* KInSe [Cmcm]: LDA (remark: without LO-TO splitting) highest Γ-point phonon frequency 201 1/cm
* InGa5Sb6 [R3, rhombohedral], -2% (0001) biaxial strain: PET-OMAD-S (machine-learned potential) lowest optical phonon frequency at Γ (imaginary shown as negative) 34.94 1/cm